MoIr2Cu [I4/mmm]; hybrid DFT (HSE06); computed band gap 0.00 eV
RbInO₂ [R3̄m, No. 166]; Hartree-Fock; computed band gap 11.72 eV
CoPdNi₂ [P4/mmm, No. 123]; r2SCAN-L (remark: doubtful: the cell isn't fully relaxed); computed band gap 0.00 eV
In₃AlNSb₃ [Amm2, No. 38], +1.5% shear deformation between [010] and [001]; hybrid DFT (HSE06); computed band gap 0.00 eV
SrGa₂Si₂ [P3̄m1, No. 164]; HSEsol+SOC; computed band gap 0.00 eV
Pt5Se6Te4 [P3m1], at 0.5 GPa; r2SCAN+D3(BJ); computed band gap 0.00 eV
C₂INO [P1̄, No. 2]; DFT (LDA); computed band gap 1.49 eV
YCuP [P6̄2m, No. 189], keeping the YRuP lattice; hybrid DFT (HSE06); computed band gap 0.00 eV
Sc3AgAl3Ge2 [P-62m]; hybrid DFT (HSE06); computed band gap 0.00 eV
CsRbSr2P2 [P4mm], on the lattice of CsRbSr2As2; DFT (r2SCAN); computed band gap 1.27 eV
Rb₂CdZrO₄ [I4̄, No. 82], keeping the K₂CdZrO₄ lattice; AK13; computed band gap 5.05 eV
Mo₄CuGa [I422, No. 97]; DFT (PBEsol); computed band gap 0.00 eV